Crystal & System & Theory & Remark & Isotropic ²⁹Si hyperfine coupling a [MHz] & Axial ²⁹Si hyperfine coupling b (A∥ = a + 2b) [MHz] \\
\hline
diamond cubic Si & Siᵢ–Ge_Si complex, charge +1, spin 1/2, about Cs symmetry, nucleus: Si with 4 Si at 2.35 to 2.37 Å, 4.47 Å from the atom with the most spin & DD-PBE0 on HSE06 geometries & this charge is never the stable one; the isotropic part lacks core polarization & -59.4 & -2.01 \\